DFT results

- ML MoSe₂ contacted by NiSi₂(111): r2SCAN+rVV10 with HSE06 band edges (remark: this method failed a lab check: a barrier's change between two contacts, against spectra) Schottky barrier Φ_n 0.71 eV, Schottky barrier Φ_p 1.095 eV
- orthorhombic Sr₂SnS₄(100) with a tetragonal ZrSiS(001) overlayer: r2SCAN+rVV10 (remark: this method failed a lab check: work of separation) separation work 0.33 J m⁻²
- ErH₂ contact to AlGaN₂(0001): r2SCAN with HSE06 band edges (remark: this method failed its lab check; 4f levels left out) Schottky barrier Φ_n 1.49 eV, Schottky barrier Φ_p 2.69 eV
- Nb₀.₉Er₀.₁O₁.₇₅N₀.₄₄–4H-SiC interface: r2SCAN with hybrid band edges (remark: a learned potential made the glass; 4f levels left out) ΔE_v (barrier for holes) 1.254 eV
- Al₂O₃ with a crystalline Ta₃WN₄ overlayer, with 7 O/nm² at the interface: r²SCAN (remark: a learned potential made the glass; this method failed its lab check) effective work function of the metal on the dielectric 5.481 eV
- ZrO₂ with a crystalline MoSc overlayer: r²SCAN (remark: a learned potential made the glass; this method failed its lab check) effective work function of the metal on the dielectric 3.763 eV
- Ta₃Au contact to GaP(110): r²SCAN areal energy density of the interface 0.73 J m⁻²
- amorphous Nd0.7Al0.3O1.5 on 4H-SiC: r²SCAN (remark: a learned potential made the glass) gate insulator density ρ_ins 5.798 g/cm^3, high-frequency dielectric constant of the insulator 3.732
- Pmmn TaNi3(010) on P42/mnm FeGa3(001): r2SCAN+rVV10 (remark: this method failed a lab check: work of separation) separation work 4.33 J m⁻²
- t-HfO₂(100) with a Mn5Si3-type Y₅Si₃(10-10) overlayer: r2SCAN+rVV10 (remark: this method failed a lab check: work of separation) separation work 2.57 J m⁻²
- fcc Cu(100) with an orthorhombic SrHfO₃(010) overlayer: r2SCAN+rVV10 (remark: an idealized interface; this method failed its lab check) inverse interface capacitance (electronic and ionic response) 0.3 m²/F, interface contribution to EOT (relaxed ions) 0.1 Å
- body-centered cubic Ta(110)/bixbyite Dy₂O₃(110): r2SCAN+rVV10 with HSE06 band edges (remark: this method failed a lab check: a barrier's change between two metals on one substrate; 4f levels left out) Schottky barrier Φ_n 1.16 eV, Schottky barrier Φ_p 4.34 eV
- Fm-3m ZrB12(100) on Pca21 ZrO2(100): r2SCAN+rVV10 with HSE06 band edges (remark: this method failed a lab check: a barrier's change between two metals on one substrate) Schottky barrier Φ_n 1.74 eV, Schottky barrier Φ_p 3.77 eV
- vertical PtSe₂/GaTe heterostructure of monolayers: r2SCAN+rVV10 with HSE06 band edges conduction band offset of PtSe₂ with respect to GaTe -0.508 eV
- antiferroelectric PbZrO₃(011)/monoclinic Pb₂O₃(10-2) stack: r2SCAN+rVV10 with HSE06 band edges valence band offset of PbZrO₃ with respect to Pb₂O₃ 0.06 eV, conduction band offset of PbZrO₃ with respect to Pb₂O₃ 1.60 eV
- Mo(110)/TiO₂(101) (anatase type) stack: r2SCAN+rVV10 with HSE06 band edges Schottky barrier Φ_n 0.10 eV